Calculated properties

1. Mg₂Rb₃Cl₇ in #139: r2SCAN+rVV10 calculated band gap 5.52 eV
2. Zn₂AuCu₂ in #127: DFT (r2SCAN) calculated band gap 0.00 eV
3. Sn₃CuPd₄La₂ in #115: DFT (r2SCAN) calculated band gap 0.00 eV
4. Rh₃TbB₂ in #191: DFT (r2SCAN) (remark: 4f levels left out) calculated band gap 0.00 eV
5. Sn₃Pd₄Ge in #6: hybrid DFT (HSE06) calculated band gap 0.00 eV
6. BaTmPuO6 in P-31c: hybrid DFT (HSE06) (remark: 4f levels left out) calculated band gap 3.20 eV
7. CoRh2Ir in Pmmm: hybrid DFT (HSE06) calculated band gap 0.00 eV
8. CrMnY₂O₆ in #14: GW (G0W0 from r2SCAN) calculated band gap 1.99 eV
9. Au₂CaBaSb₂ in #164: hybrid DFT (HSE06) calculated band gap 0.00 eV
10. monoclinic ErO₂H: hybrid DFT (HSE06) (remark: 4f levels left out) calculated band gap 5.72 eV
11. Mn₂BO₃F in #62: hybrid DFT (HSE06) calculated band gap 4.02 eV
12. Zn₄YCa₂Ge₄ in #71: DFT (r2SCAN) calculated band gap 0.00 eV
13. CsSnSbF6 in P3: hybrid DFT (HSE06) calculated band gap 5.32 eV
14. RuRb₄O₅ in #5: hybrid DFT (HSE06) calculated band gap 2.61 eV
15. La2AgZn3Sn4 in P-4m2: DFT (r2SCAN) calculated band gap 0.00 eV
16. SnZnSb₂ in #122: hybrid DFT (HSE06) calculated band gap 0.58 eV; vs experiment: band gap 0.4 eV (chalcopyrite)